an O vacancy near the interface of amorphous La2O3 on amorphous HfO2, 4.1 Å into the amorphous HfO2 from interface 2, at a site bonded to 3 Hf; r²SCAN (remark: one site in one model; shallow levels aren't counted; a nearby site is lower; a lower state of another sort isn't counted; a lower structure may be missing); equilibrium trap charge state with EF at Ev of a-La2O3 2 e; q at EF = E_CBM of amorphous La2O3 -2 e